YbCdSn (#189) | PBEsol, quasi-harmonic to first order | direction-averaged linear CTE at 300 K from PBEsol: 18.0 ppm/K | average Grüneisen parameter at 300 K (PBEsol): 1.73 | thermal pressure coefficient αK_T at 300 K (PBEsol): 2.88 MPa/K
LuFeB4 (#65) | PBEsol, quasi-harmonic to first order | direction-averaged linear CTE at 300 K from PBEsol: 6.0 ppm/K | linear thermal expansivity α averaged from 300 K to 1000 K using the PBEsol functional: 7.9 ppm/K | average Grüneisen parameter at 300 K (PBEsol): 1.37 | thermal pressure coefficient αK_T at 300 K (PBEsol): 4.14 MPa/K